Computed values

2H-WSe2, +1.5% uniaxial strain along [11-20]
functional: GFN1-xTB (tight binding)
E_strained − E_unstrained: 2.253 meV atom⁻¹
uniaxial stress (+ tensile, − compressive): 2.486 GPa

Ga3BN3P in P3m1
functional: HSE06
average volume per atom: 11.6 Å3/atom

KLiTl2O2 in Cm, no. 8
functional: HSE06
me*: 0.48 m_0

Zn2SSe in I-42d, no. 122, +1% biaxial strain in the (110) plane
functional: BLYP
remark: doubtful: the differences between the cells may be largely numerical noise or rounding
minimum optical phonon frequency ω_min at the Γ point (imaginary modes negative): 77.16 cm-1

PbCdSSe in P63mc, no. 186, on the lattice of HgCdSSe
functional: HSE06
remark: without LO-TO splitting
maximum zone-center phonon frequency (no LO-TO splitting): 337 cm-1

LaBiO2Se in P21/m, no. 11, +3% uniaxial strain along [001], other dimensions held
functional: r²SCAN
mean nearest-neighbour (NN) spacing: 2.498 Å
shortest La–X distance (X in the first shell): 2.422 Å
first-shell La bond distance (max.): 2.452 Å

Rb4TlF5 in I4, no. 79
functional: HISS
computed Eg (direct): 6.359 eV

LiInTe2 in R-3m
functional: r2SCAN-L
remark: doubtful: the gap is so narrow that the bands may be crossed or inverted
computed bandgap energy: 0.02 eV
expt.: LiInTe2 (chalcopyrite, I-42d): band gap 1.46 eV

Bi2In2S5O in P1, -1.5% biaxial strain in the (010) plane
functional: r2SCAN+SOC
average volume per atom: 23.2 Å3/atom

PbSi3CGe3 in Amm2, no. 38
functional: HSE06
minimum optical phonon frequency ω_min at the Γ point (imaginary modes negative): 52.98 cm-1

Zr2CuSn in P4/mmm
functional: SevenNet-l3i5 (machine-learned potential)
bulk modulus: 105 GPa

SnTi2O in Cmmm, no. 65
functional: HSE06
DOS near EF (about ±0.2 eV): 0.265 states/eV per atom
avg. Fermi velocity vF: 4.613 10⁵ m/s

MgLa2TlN in P4/mmm, no. 123
functional: PET-OMat-S (machine-learned potential)
average volume per atom: 24.2 Å3/atom

Ga2Al3As3Sb2 in Imm2, +1.5% biaxial strain in the (001) plane
functional: GGA-PBEsol
E_strained − E_unstrained: 3.264 meV atom⁻¹
mean in-plane stress (negative in compression): 1.362 GPa

C4BiSbO6 in Cm, no. 8
functional: HSE06+D3
average volume per atom: 13.9 Å3/atom

Ru2NiCu in R-3m, no. 166
functional: LDA
computed bandgap energy: 0.00 eV

Mg2HfTiN4 in P2/m, no. 10
functional: LDA
remark: doubtful: it includes the strain energy of another functional's geometry
E_f: -1.70 eV/atom

stannite-type Cu2ZnSiTe4, +1.2% biaxial strain in the (100) plane
functional: r2SCAN+D3(BJ)
computed bandgap energy: 0.43 eV
expt.: unstrained Cu2ZnSiTe4 (stannite, I-42m): band gap 1.47 eV (300 K, direct)

Cd2MnS3 in P63mc, no. 186
functional: HSE06
remark: not the ground state; without LO-TO splitting
maximum zone-center phonon frequency (no LO-TO splitting): 325 cm-1

Fr2Rb2CuAg3Te4 in Cm, no. 8
functional: HSEsol
average volume per atom: 34.6 Å3/atom

BaAs2InS4 in I222, no. 23
functional: PET-OMat-S (machine-learned potential)
minimum optical phonon frequency ω_min at the Γ point (imaginary modes negative): -145.0 cm-1

GaAl3N2Sb2 in P3m1, no. 156
functional: GGA-PBEsol
remark: doubtful: it relaxed to a cell whose proportions differ from the given one's by over 8%
minimum optical phonon frequency ω_min at the Γ point (imaginary modes negative): -39.99 cm-1

In2Si2S3O3 in P1, no. 1, -2% uniaxial strain along [001]
functional: r²SCAN
E_strained − E_unstrained: 2.086 meV atom⁻¹
uniaxial stress (+ tensile, − compressive): -1.947 GPa

Cd3Ga3Sb3SeS2 in Cm, no. 8
functional: r2SCAN+rVV10+SOC
average volume per atom: 27.3 Å3/atom

Nb2VMo in Fm-3m, no. 225
functional: BLYP
remark: without LO-TO splitting
maximum zone-center phonon frequency (no LO-TO splitting): 228 cm-1

Zr2NbMoN4 in Pmm2, no. 25
functional: GGA-PBEsol
remark: without LO-TO splitting
maximum zone-center phonon frequency (no LO-TO splitting): 667 cm-1

LaPdGaSi in R3m, no. 160
functional: TASK
DOS near EF (about ±0.2 eV): 0.349 states/eV per atom
avg. Fermi velocity vF: 6.561 10⁵ m/s

W5Cu in P4/mmm
functional: HSE12s
computed bandgap energy: 0.00 eV

CsYO2 in R-3m, no. 166
functional: SG4
me*: 0.46 m_0

LaInTe2 in R3m, no. 160
functional: r²SCAN
me*: 0.67 m_0

In2HfN3 in P-3m1, no. 164
functional: HSE06
remark: without LO-TO splitting
maximum zone-center phonon frequency (no LO-TO splitting): 503 cm-1

ThNI in P4/nmm, no. 129
functional: HSE06+D3(BJ)
computed bandgap energy: 3.55 eV